Simulation summary

| compound | space group | system | functional | remark | hole effective mass (harmonic mean over directions) [mₑ] |
|---|---|---|---|---|---|
| CaCdPH | P63mc | +2% biaxial (0001) strain at constant perpendicular cell length | HSE06 | doubtful: two programs disagree under PBEsol | 0.867 |